Simulation summary

CH4(ads) → CH3(ads) + H(ads) on Al-terminated Al3Ti(110) at a CH3 precoverage of 8.6 nm⁻², 1.4 nm² cell
functional: rev-vdW-DF2
remark: this method missed its lab check on clean surfaces' barriers; the surface itself rearranges; the layer rearranges into a lower form than its reference; an adsorbed state may be short-lived; the layer has a lower arrangement that the search missed; counts from the reactant's rearranged layer; the top may be too high, as its layer is in a higher form than the reactant's; the layer is metastable
Ea from the adsorbed reactant: 2.74 eV

gaseous AsCl2(NiPr2), name: dichloro(diisopropylamino)arsine
functional: G0W0@ωB97X-D3(BJ)//ωB97X-D3(BJ)
negative of the energy of occupied level 1 relative to vacuum, counted from the highest, degenerate levels grouped: 8.8 eV
negative of the energy of occupied level 2 relative to vacuum, counted from the highest, degenerate levels grouped: 10.0 eV
negative of the energy of occupied level 3 relative to vacuum, counted from the highest, degenerate levels grouped: 10.9 eV
negative of the energy of occupied level 4 relative to vacuum, counted from the highest, degenerate levels grouped: 11.5 eV
negative of the energy of occupied level 5 relative to vacuum, counted from the highest, degenerate levels grouped: 11.5 eV
negative of the energy of occupied level 6 relative to vacuum, counted from the highest, degenerate levels grouped: 11.8 eV

Co_2 cluster supported on bare rutile TiO2(110), lowest form found, unreacted with the surface
functional: PBEsol
remark: the same calculation in r2SCAN+rVV10 missed its lab check; an atom lies within the surface; the lowest form lies wholly beneath the top layer; depends on the slab's thickness
energy gain per atom on clustering of isolated adatoms (positive if clustering is favorable): -0.13 eV
ΔE for detaching one adatom to infinite separation on the surface: -0.26 eV
energy per metal atom referenced to the bulk phase of the metal: 1.88 eV
Eb/n relative to isolated gas-phase atoms (positive = bound): 3.94 eV

non-crystalline In–Ga–Zn oxide with [In]:[Ga]:[Zn] = 5:1:6, O atom (bonded to 1 In, 1 Ga and 2 Zn; 3.51 Å from the defect) at interstitial H (charge -1; as a hydroxyl; nearest metals Zn at 2.6 Å, In at 2.7 Å, Ga at 2.8 Å, In at 2.9 Å and In at 2.9 Å)
functional: r2SCAN
remark: such values missed their lab check; a learned potential made the glass; it may ionize in a larger cell; metals trap two of the electrons, and in HSE06 such forms are almost never as stable as charge +1
¹⁷O quadrupolar coupling constant C_Q: -4.84 MHz
quadrupolar asymmetry: 0.88

α-cristobalite SiO2(101) with 4.9 single silanols per nm², reaction O-H* + In(acac)3 → O-In(acac)2* + Hacac (first ligand exchange), 1.63 nm² cell
functional: HSE06-D3(BJ)//r²SCAN+rVV10
calculated thin-slab band gap with surface states for the starting surface: 7.75 eV
highest occupied level of the slab relative to the vacuum level before the reaction: -9.20 eV
slab LUMO energy relative to vacuum before the reaction step: -1.44 eV
calculated transition-state bandgap of the thin slab with surface states included: 4.07 eV
calculated HOMO–LUMO gap of the thin slab after reaction (including surface states, any gaseous by-product removed): 4.26 eV
position of the slab's highest filled level on the vacuum scale following the reaction and release of any volatile product: -6.44 eV

amorphous InZnO_x (In/Zn = 2/1), O atom (bonded to 4 In; 2.98 Å from the defect) at interstitial H (charge +1; as a hydroxyl; nearest metals In at 2.6 Å, In at 2.7 Å, In at 2.8 Å, In at 2.9 Å and In at 3.0 Å)
functional: LAK on r²SCAN geometries
remark: such values missed their lab check; a learned potential made the glass
¹⁷O quadrupolar coupling constant C_Q: -1.21 MHz

rhodium aluminide (space group Pm-3m), vacancy-mediated migration of chromium, on Rh's site, paired with a vacancy of Rh
functional: r2SCAN
Bader atomic charge of chromium in the transition-state configuration: 0.05 e
magnetic moment of Cr at the transition state: 2.89 μ_B
saddle-point relaxation volume: 4.1 Å3
shortest Cr-Al interatomic distance at the saddle point: 2.51 Å
shortest Cr-Rh interatomic distance at the saddle point: 2.89 Å

wurtzite gallium nitride (space group P6_3mc), Be(Ga)–Si(Ga) complex, charge 0, Cs symmetry, local vibrational mode: the 5th highest of 9, in a phonon gap
functional: r2SCAN
remark: its lab check passed, but had no case like this
harmonic frequency: 475 cm⁻¹

β-gallium oxide, Hf(Ga)–Li(Ga) complex, charge +1, spin 1, on the Ga site with 4 O at a mean 1.84 Å and the Ga site with 6 O at a mean 2.00 Å, about C1 symmetry, nucleus: Ga with 4 O at 1.82 to 1.89 Å, 3.55 Å from the atom with the most spin
functional: HSE06
remark: the isotropic part lacks core polarization
A_iso(⁶⁹Ga): -40.5 MHz
⁶⁹Ga anisotropic hyperfine parameter b (A∥ = a + 2b): 0.68 MHz

zinc-blende GaAs (space group F-43m), Ga on As's site next to Zn on Ga's site, charge 0, spin 1/2, about Cs symmetry, nucleus: As with 4 Ga at 2.45 to 2.46 Å, 8.03 Å from the atom with the most spin, mean of 2 alike
functional: HSE06
remark: probably depends on the cell's size
spin density integrated over the atom's Voronoi cell: 0.020 electrons
s contribution to the site's PAW-sphere spin magnetisation: 0.001 electrons
integrated p spin density inside the atomic PAW sphere: 0.012 electrons

interstitial Cr atom in amorphous hydrogenated silicon nitride, a-SiN:H, containing 20 at.% H, charge 0, mean over cells
functional: r2SCAN
remark: the glass is a bond-switching model; the guest binds to a flaw of the glass in some cells
Bader charge of Cr at the start of migration: 1.26 e
net spin moment at the initial site of the migration path: 4 μ_B
NN distance of Cr (initial state, IS, of the migration path): 1.76 Å
strain energy of the amorphous host at the initial state of the hop: 5.09 eV

CuAu-I ordered InGaAs2 (space group P-4m2), Si on In's site next to a vacancy of Ga, In and Ga in alternate (001) planes (the real alloy is mostly random), charge -2, C1 symmetry, local vibrational mode: the 2nd highest of 3
functional: PBEsol at r²SCAN's lattice
vibrational wavenumber in the harmonic approximation using a cell with 64 sites and a single k point: 334 cm⁻¹

Al2SiO5/GaN(0001) interface with a nearby oxygen vacancy, 4.0 Å into the amorphous Al2SiO5 from interface 1, the Ga face, (0001), of GaN against Al2SiO5, at a site bonded to 2 Al + 1 Si
functional: HISS
remark: one site in one model; a metastable level in HSE06; a nearby site is lower; a lower state of another sort isn't counted; includes a wider rearrangement of the stack; the same calculation in HSE06 missed its lab check
+1/0 trap level above the GaN valence band edge: 2.57 eV

Bi segregated at the Σ9 (114)[1-10] symmetric tilt grain boundary in fcc Cu, one solute atom per 1.08 nm²
functional: r2SCAN
remark: only its sign was checked against measurements
Rice-Wang change in work of separation per solute atom, solute left in its as-cleaved position (negative if embrittling): -1.42 eV
change in work of separation per unit area (solute left in its as-cleaved position): -0.21 J/m2

H/Si(100)-(2×1) at 1 ML coverage (one H on each dimerized Si), band of the Si-H stretch of SiH bonded to three Si (the highest in wavenumber of 3 such; one mode per cell) at the reacting site after the step Si-H* + Ir(acac)3 → Si-Ir(acac)2* + Hacac, 1.2 nm² cell
functional: r²SCAN+rVV10
remark: the product may have lower forms
harmonic vibrational frequency: 2262 cm⁻¹
band position with Morse anharmonic correction: 2191 cm⁻¹
harmonic wavenumber ν̃ of the deuterated analogue (D instead of H): 1625 cm⁻¹

Ru(tmm)(CO)3 adsorbed on Al-terminated RuAl(100) precovered with 5.0 C2H5 per nm², 1.61 nm² cell, tmm: trimethylenemethane
functional: RPBE//rev-vdW-DF2
remark: the same calculation in rev-vdW-DF2 missed its lab check on clean surfaces; it binds differently on the clean surface
change in adsorption energy relative to the clean surface (positive = weaker binding): 0.45 eV